Simulation summary

Crystal, Space group, System, Theory, Result
ScTi(BO3)2, P-1, -, DFT-HSE06, volume 9.7 Å³/atom
HgZn3Si4As8, #81, -, r²SCANh, energy of formation -0.23 eV/atom
rock salt scandium monosulfide, -, -, DFT-r2SCAN, root-mean-square Fermi velocity 7.66 10⁵ m/s; plasma frequency along a 6.71 eV; plasma frequency along b 6.71 eV; plasma frequency along c 6.71 eV
Re2B, #194, -, "r²SCAN, intrinsic part, bands filled at 300 K", spin Hall conductivity in r2SCAN -336 ħ/e S/cm; spin Hall conductivity in r2SCAN with the spin along its own flow 276 ħ/e S/cm
nitrogen trifluoride, #173, -, r²SCAN+rVV10, density 2.04 g/cm³; cohesive energy 2.39 eV/atom
PoTe3O12, #148, temperature: 300, DFT-HSE06, lattice thermal conductivity along c at 300 K by the Boltzmann equation in HSE06 44.05 W/(m K)
Mg4HgSiB4, #187, -, DFT-r2SCAN, density 4.58 g/cm³; energy above competing phases 103 meV/atom; cohesive energy 3.76 eV/atom; states at Fermi level 0.27 per eV per atom
GeSb2B6N6Te, #143, -, rev-vdW-DF2, energy of formation -0.99 eV/atom